r2SCAN+rVV10 gives a hexagonal PtSb(10-11)/orthorhombic Ba2PdF6(100) junction (remark: this method failed a lab check: work of separation) a work per unit area to separate the interface into two free surfaces of 0.59 J/m^2.
r2SCAN+rVV10 predicts that spinel-type MgAl2O4(001) covered by Ru(0001) (remark: this method failed a lab check: a work of adhesion's change between two substrates) has a reversible work per unit area to separate the interface into two free surfaces of 0.94 J/m^2, an effective work of adhesion min(W_sep, 2γ_metal) of 0.94 J/m^2 and an angle of contact of 135 deg.
r2SCAN+rVV10 gives an orthorhombic YSi(010)/trigonal CuScS2(11-20) junction (remark: this method failed a lab check: work of separation) a work per unit area to separate the interface into two free surfaces of 1.32 J/m^2.
r2SCAN+rVV10 predicts that molybdenum disilicide-type MoSi2(101) covered by Al(111) has a reversible work per unit area to separate the interface into two free surfaces of 2.47 J/m^2, an effective work of adhesion min(W_sep, 2γ_metal) of 2.06 J/m^2, an angle of contact of 0 deg and a vertical distance across the interface of 1.94 angstrom.
r2SCAN+rVV10 predicts that a trigonal Ta2C(10-10)/chalcopyrite ZnSnSb2(101) junction (remark: this method failed a lab check: work of separation) has a work per unit area to separate the interface into two free surfaces of 2.98 J/m^2.
r2SCAN+rVV10 predicts that an orthorhombic SrRuO3(010)/tetragonal FePt(001) junction has a work per unit area to separate the interface into two free surfaces of 4.61 J/m^2, a shortest interatomic distance across the interface of 1.92 angstrom and a contact potential difference Φ(SrRuO3) − Φ(FePt) of 0.20 eV.
r2SCAN+rVV10 predicts that ZrO2-terminated cubic perovskite-type BaZrO3(001) covered by In(101) (remark: this method failed a lab check: a work of adhesion's change between two substrates) has a reversible work per unit area to separate the interface into two free surfaces of 0.64 J/m^2, an effective work of adhesion min(W_sep, 2γ_metal) of 0.64 J/m^2 and an angle of contact of 76 deg.
r2SCAN+rVV10 predicts that a cubic ZnSe(110)/tetragonal InGaP2(112) [zincblende (110)] junction, lattice match 2 has a reversible work per unit area to separate the interface into two free surfaces of 1.44 J/m^2, a shortest interatomic distance across the interface of 2.32 angstrom and an interfacial dipole shift of 0.04 eV.
r2SCAN+rVV10 predicts that CrB-type TaB(111) covered by RuAl(110) has a reversible work per unit area to separate the interface into two free surfaces of 4.50 J/m^2, an effective work of adhesion min(W_sep, 2γ_metal) of 4.50 J/m^2, an angle of contact of 48 deg and a vertical distance across the interface of 1.79 angstrom.
r2SCAN+rVV10 gives Fm-3m ZrB12(100) on Ia-3 Pr2O3(100) (remark: this method failed a lab check: work of separation) a work per unit area to separate the interface into two free surfaces of 1.45 J/m^2.
r2SCAN+rVV10 gives B-type pentoxide-type Ta2O5(111) covered by W(110) (remark: this method failed a lab check: a work of adhesion's change between two substrates) a reversible work per unit area to separate the interface into two free surfaces of 1.81 J/m^2, an effective work of adhesion min(W_sep, 2γ_metal) of 1.81 J/m^2 and an angle of contact of 122 deg.
r2SCAN+rVV10 predicts that an α-Pt2Si(112)/tetragonal InGaSb2(100) [zincblende (110)] junction (remark: this method failed a lab check: work of separation) has a work per unit area to separate the interface into two free surfaces of 1.61 J/m^2.
r2SCAN+rVV10 gives R-3m Ti5Al2C3(0001) on F-43m SiGe(110) (remark: this method failed a lab check: work of separation) a work per unit area to separate the interface into two free surfaces of 3.87 J/m^2.
r2SCAN+rVV10 predicts that P4/mbm Nb3Si2(100) on F-43m GaN(110) (remark: this method failed a lab check: work of separation) has a work per unit area to separate the interface into two free surfaces of 2.58 J/m^2.
r2SCAN+rVV10 predicts that a cubic LaAlO3(110)/tetragonal InGaSb2(100) [zincblende (110)] junction has a work per unit area to separate the interface into two free surfaces of 0.64 J/m^2, a shortest interatomic distance across the interface of 1.90 angstrom and an interface dipole potential step ΔV of -0.27 eV.
r2SCAN+rVV10 predicts that Pm-3m HoRh(111) on R-3c Zr3O(0001) has a work per unit area to separate the interface into two free surfaces of 3.69 J/m^2, a shortest interatomic distance across the interface of 2.47 angstrom and a contact potential difference Φ(HoRh) − Φ(Zr3O) of -0.35 eV.
r2SCAN+rVV10 predicts that an orthorhombic Pd3Te2(110)/hexagonal Sc5Si3(0001) junction has a work per unit area to separate the interface into two free surfaces of 3.31 J/m^2, a shortest interatomic distance across the interface of 2.41 angstrom and a contact potential difference Φ(Pd3Te2) − Φ(Sc5Si3) of 2.49 eV.
r2SCAN+rVV10 predicts that an orthorhombic Ag3Sn(100)/cubic NbO(110) junction has a work per unit area to separate the interface into two free surfaces of 1.52 J/m^2, a shortest interatomic distance across the interface of 2.52 angstrom and a contact potential difference Φ(Ag3Sn) − Φ(NbO) of 1.97 eV.
r2SCAN+rVV10 predicts that Tl(0001) on Pd2Si(11−21) (Fe2P structure) has a reversible work per unit area to separate the interface into two free surfaces of 1.49 J/m^2, an effective work of adhesion min(W_sep, 2γ_metal) of 0.94 J/m^2, an angle of contact of 0 deg and a vertical distance across the interface of 2.10 angstrom.
r2SCAN+rVV10 gives F-43m DyNiSb(100) on P4/nmm LaOF(001) a work per unit area to separate the interface into two free surfaces of 1.29 J/m^2, a shortest interatomic distance across the interface of 2.22 angstrom and an interface dipole potential step ΔV of 0.32 eV.
r2SCAN+rVV10 gives I4/mmm MoSi2(001) on Fm-3m CoSi2(111) a work per unit area to separate the interface into two free surfaces of 3.21 J/m^2, a shortest interatomic distance across the interface of 2.30 angstrom and a contact potential difference Φ(MoSi2) − Φ(CoSi2) of -0.61 eV.
r2SCAN+rVV10 predicts that a L12 ThRh3(100)/tetragonal InGaSb2(001) [zincblende (100)] junction (remark: this method failed a lab check: work of separation) has a work per unit area to separate the interface into two free surfaces of 3.13 J/m^2.
r2SCAN+rVV10 gives a tetragonal Pb2ZrTiO6(110) [perovskite (100)]/cubic InP(100) junction a work per unit area to separate the interface into two free surfaces of 1.21 J/m^2, a shortest interatomic distance across the interface of 2.12 angstrom and an interface dipole potential step ΔV of -0.35 eV.
r2SCAN+rVV10 gives a monoclinic Cu2SiS3(010)/orthorhombic Sr3GeO(100) junction a work per unit area to separate the interface into two free surfaces of 1.41 J/m^2, a shortest interatomic distance across the interface of 2.52 angstrom and an interface dipole potential step ΔV of 2.51 eV.